Crystal; Case; Functional; Remark; Thermochemical threshold energy at 0 K [eV]
gas-phase dissociative electron attachment e⁻ + GeMe4 → GeMe3 + CH3⁻; -; CCSD(T)//ωB97X-D3(BJ); not checked against measurements; 3.43
gas-phase dissociative ionization e⁻ + GaMe2(OEt) → GaMe(OEt)⁺ + CH3 + 2 e⁻; -; PBE0-D3(BJ)//ωB97X-D3(BJ); not checked against measurements; 9.51
dissociative electron capture by gaseous Fe(PF3)3 to form the Fe(PF3)2⁻ anion and neutral PF3; -; PBE0-D3(BJ)//ωB97X-D3(BJ); not checked against measurements; 0.01
gas-phase dissociative ionization e⁻ + ZnMe(OEt) → ZnMe⁺ + OEt + 2 e⁻; -; CCSD(T)//ωB97X-D3(BJ); "not checked against measurements; a structure keeps a stray imaginary mode"; 11.16
appearance of I⁺ from gaseous ReI5 under electron impact (co-products: ReI4 + 2 e⁻); -; B2GP-PLYP-D3(BJ)//ωB97X-D3(BJ); "not checked against measurements; includes a large, rough spin-orbit shift"; 12.13
gas-phase dissociative electron attachment e⁻ + Ru(allyl)Cl(CO)3 → RuCl(CO)3 + allyl⁻; -; B2GP-PLYP-D3(BJ)//ωB97X-D3(BJ); not checked against measurements; 2.43
Cl⁻ + GeCl2(OH)⁺ ion-pair channel of gas-phase GeCl3(OH) under electron impact; -; r2SCAN-D4//ωB97X-D3(BJ); not checked against measurements; 8.56
gas-phase dissociative electron attachment e⁻ + TiF4(SMe2) → TiF3(SMe2)⁻ (as loosely held pieces) + F; -; ωB97M-V//ωB97X-D3(BJ); "not checked against measurements; spin-contaminated"; 4.73
the gas-phase dissociative electron attachment e⁻ + GeH(NH2)3 → GeH(NH2)2⁻ + NH2; -; ωB97M-V//ωB97X-D3(BJ); not checked against measurements; 2.25
the gas-phase dissociative electron attachment e⁻ + SiH(NEt2) → SiH⁻ + NEt2; -; ωB97M-V//ωB97X-D3(BJ); not checked against measurements; 2.92
the gas-phase dissociative ionization e⁻ + RuF(CO)4 → Ru(CO)4 + F⁺ + 2 e⁻; -; r2SCAN-D4//ωB97X-D3(BJ); not checked against measurements; 21.12
gas-phase dissociative electron attachment e⁻ + Hf(MeCp)2Me(OMe) → Hf(MeCp)2Me⁻ + OCH3; -; B2GP-PLYP-D3(BJ)//ωB97X-D3(BJ); not checked against measurements; 4.48
electron-induced ion-pair dissociation of gaseous GaCl2(OSiH3) into the GaCl2⁻ anion and a rearranged SiH3O⁺ cation; -; r2SCAN-D4//ωB97X-D3(BJ); not checked against measurements; 7.61
dissociative electron capture by gaseous CF3CHO to form the CF3⁻ anion and neutral HCO; parent molecule: trifluoroacetaldehyde; r2SCAN-D4//ωB97X-D3(BJ); not checked against measurements; 1.73
the gas-phase dissociative electron attachment e⁻ + SiF4 → SiF3⁻ + F; -; PBE0-D3(BJ)//ωB97X-D3(BJ); not checked against measurements; 4.45
gas-phase dissociative ionization e⁻ + BEtCl2 → BCl2 + C2H5⁺ + 2 e⁻; -; B2GP-PLYP-D3(BJ)//ωB97X-D3(BJ); not checked against measurements; 12.40
gas-phase dissociative electron attachment e⁻ + BMeI2 → BI2 + CH3⁻; -; B2GP-PLYP-D3(BJ)//ωB97X-D3(BJ); not checked against measurements; 4.34
Cl⁻ + B(OH)⁺ ion-pair channel of gas-phase BCl(OH) under electron impact; -; PBE0-D3(BJ)//ωB97X-D3(BJ); not checked against measurements; 9.37
gas-phase dissociative electron attachment e⁻ + MoO2(NMe2) → MoO2 + NMe2⁻; -; PBE0-D3(BJ)//ωB97X-D3(BJ); not checked against measurements; 3.39
gas-phase dissociative electron attachment e⁻ + NbO(OMe)2 → Nb(OMe)2⁻ + O; -; ωB97M-V//ωB97X-D3(BJ); not checked against measurements; 6.56
gas-phase ion-pair formation e⁻ + Rh(EtCp)(CO) → Rh(EtCp)⁻ + CO⁺ + e⁻; -; PBE0-D3(BJ)//ωB97X-D3(BJ); "not checked against measurements; a ground state's spin is unsure"; 15.47
dissociative electron attachment to gas-phase OsCl producing Os⁻ and Cl; -; CCSD(T)//ωB97X-D3(BJ); "not checked against measurements; includes a large, rough spin-orbit shift"; 2.47
reaction RuH(PF3)(g) + e⁻ → RuH(g) + PF3⁻(g); -; B2GP-PLYP-D3(BJ)//ωB97X-D3(BJ); not checked against measurements; 2.58
reaction AlHCl2(g) + e⁻ → AlCl2⁺(g) + H(g) + 2e⁻; -; CCSD(T)//ωB97X-D3(BJ); not checked against measurements; 11.41